Simulation summary

crystal & system & method & remark & d_min(C_ads-Ti_surf) [Å] & d_min(Co_ads-Ti_surf) [Å] & d_min(O_ads-Ti_surf) [Å] & largest-magnitude change in Co-C bond length on adsorption (signed) [Å] & largest-magnitude change in C-O bond length on adsorption (signed) [Å] & largest change in C–C bond distance upon adsorption [Å] \\
\hline
CoCp(CO)2 adsorbed on bare TiN(111), ending in Ti & coverage 1.08 per nm², intact & r2SCAN+rVV10 & partly dissociated, with a bond stretched by over 18%; may include a change of the slab's magnetic state; the slab's magnetism is unchecked; the slab's magnetism is probably much exaggerated & 2.09 & 2.51 & 2.09 & 2.352 & 0.259 & 0.106 \\